Simulation summary

Formula, Case, Functional, Remark, Energy of the final state relative to the neutral dangling bond alone and HF in the gas [eV]
C₃≡Si• centre near the nitrided SiO2/4H-SiC interfaces on the polar faces, "0.7 Å into the 4H-SiC from interface 1, the Si face, (0001), of 4H-SiC against nitrided SiO2, total charge 0, reaction: Si• + HF → Si-F + H", RPBE, one path at one site in one model; the products have a lower arrangement; not checked against measurements, 0.53